In2GaAlP2As2 (Cm)
functional: PBEsol
highest zone-centre vibration of the computed cell: 414.6 cm⁻¹
energy of mixing from In3AlP2As2 and Ga3AlP2As2 in the Cm structure: 20.06 meV/atom

ordered Mg0.25Cd0.75Te (Amm2)
functional: PBEsol
highest zone-centre vibration of the computed cell: 249.9 cm⁻¹

Zr3Si3N8 (R-3m)
functional: HSE06
highest zone-centre vibration of the computed cell: 913.7 cm⁻¹
energy of mixing from Si3N4 and Zr3N4 in the Fd-3m structure: 316.6 meV/atom

Zn2Si (Fm-3m)
functional: HSE06
highest zone-centre vibration of the computed cell: 305.3 cm⁻¹

K2InCoO4 (Cm)
functional: PBEsol
highest zone-centre vibration of the computed cell: 623.8 cm⁻¹
largest spin moment on one atom: 1.555 μB

HfH2S2 (C2/m)
functional: r2SCAN+D3(BJ)
remark: doubtful: the cell may not be fully relaxed
highest zone-centre vibration of the computed cell: 4356 cm⁻¹

K2Tl3InBr6 (C2)
functional: r2SCAN
highest zone-centre vibration of the computed cell: 126.2 cm⁻¹
energy of mixing from KTl2Br3 and KIn2Br3 in the Immm structure: 0.047 meV/atom

ordered In0.5Ga0.5Te (Cm)
functional: LDA
highest zone-centre vibration of the computed cell: 229.0 cm⁻¹

TiGa2 (Cmmm)
functional: PET-OMat-S (machine-learned potential)
remark: doubtful: the cells may differ in a second way, such as a distortion that only some of them made, so their differences needn't come from the stated change
highest zone-centre vibration of the computed cell: 233.6 cm⁻¹

In2SeBr4 (I4/mmm)
functional: PBEsol
highest zone-centre vibration of the computed cell: 170.3 cm⁻¹

YCO3F (P-62m)
functional: r2SCAN
highest zone-centre vibration of the computed cell: 1500 cm⁻¹

SiGe2 (Cm)
functional: PET-OMat-S (machine-learned potential)
highest zone-centre vibration of the computed cell: 392.2 cm⁻¹

Cd4Zn2Se2Te3S (P1)
functional: HSE06
highest zone-centre vibration of the computed cell: 274.5 cm⁻¹
energy of mixing from Cd2ZnSeTe2 and Cd2ZnSeS2 in the Cmc21 structure: 10.71 meV/atom

RbAsF4 (C2)
functional: PBEsol
highest zone-centre vibration of the computed cell: 627.1 cm⁻¹

Ca2BeN2 (I4/mmm)
functional: r2SCAN
highest zone-centre vibration of the computed cell: 1229 cm⁻¹

ordered ZnTe0.25Se0.75 (P-43m)
functional: LDA
highest zone-centre vibration of the computed cell: 215.6 cm⁻¹
energy of mixing from ZnTe and ZnSe in the F-43m structure: 18.86 meV/atom

ordered Ta0.5Nb0.5CoGe (P-4m2)
functional: PET-OMat-S (machine-learned potential)
highest zone-centre vibration of the computed cell: 290.0 cm⁻¹

LuAlSi2O7 (C2)
functional: r2SCAN
highest zone-centre vibration of the computed cell: 1023 cm⁻¹
energy of mixing from Lu2Si2O7 and Al2Si2O7 in the C2/m structure: -2.460 meV/atom

Lu2Pt2Ga (C2/m)
functional: MACE-MPA-0 (machine-learned potential)
highest zone-centre vibration of the computed cell: 222.7 cm⁻¹

TlInPBi (Cc)
functional: LDA
highest zone-centre vibration of the computed cell: 308.8 cm⁻¹

SrAlGaGe2O8 (P3)
functional: r2SCAN
highest zone-centre vibration of the computed cell: 1056 cm⁻¹

Cu2GeS2Te (Cm)
functional: MACE-MPA-0 (machine-learned potential)
highest zone-centre vibration of the computed cell: 298.6 cm⁻¹

K2PdCl3Br (Amm2)
functional: LC-ωPBE+SOC
highest zone-centre vibration of the computed cell: 343.4 cm⁻¹

ordered Hg0.75Zn0.25Te (Amm2)
functional: r2SCAN
highest zone-centre vibration of the computed cell: 157.7 cm⁻¹